Calculated properties

Crystal; Symmetry; Case; Method; Remark; Conduction band minimum below the vacuum level [eV]
SnSi; Pmma; (100) surface, 6.4 Å film, hydrogen-capped; DFT-LDA; -; 3.98
MgCdSe2; R3m; (11-20) surface, 6.5 Å film; PBE+D3(BJ); -; 3.78
Sn4SSe2Te; Pm; two-dimensional (2D) nanosheet, 1 layer; DFT-LDA; doubtful; 3.81
tetragonal BaO2; I4/mmm; (001) surface, 6.9 Å film; GGA-PBE; -; 1.99
carbon; -; O substitutional (O_C) in a sheet, 1 in 32; PBE+D3(BJ); -; 3.52
Sb2SSeTe; R3m; two-dimensional (2D) nanosheet, 1 layer; r2SCAN+rVV10; doubtful; 4.83
thallous oxide; -; two-dimensional (2D) nanosheet; r2SCANh+D4; -; 3.55
PbFCl-type zirconium oxysulfide; -; (100) surface, 9.0 Å film; DFT-LDA; -; 4.68
MoWTe4; Cm; two-dimensional (2D) nanosheet, 3 layers; PBE0@PBE; doubtful; 3.30
Bi3SbSe2Te4; Cm; sheet, 2 layers; PBE+D3(BJ); doubtful; 5.03
SnSi2Ge3; P3m1; (11-20) surface, 4.0 Å film, hydrogen-capped; r²SCAN; -; 2.83
AlLaCaO4; I4mm; (100) surface, 3.7 Å film; r²SCAN; -; 1.18